Calculated properties

[r2SCAN+rVV10] trifluoroacetylacetone (enol) adsorbed on α-cristobalite SiO2(101) with 2.4 OSiMe3 and 2.4 OH per nm², coverage 0.61 per nm², intact (remark: not checked against measurements; distant slab atoms move, so it may depend on the cell's size; one of several forms of this termination; at best metastable, as a reacted form is lower in r2SCAN+rVV10): adsorbate binding energy Eb (more negative = stronger binding) = -0.74 eV